* In4TeSeS2 (Cm): r²SCAN+D3(BJ) m<sub>h</sub>* (harmonic average over directions) 0.312 m_e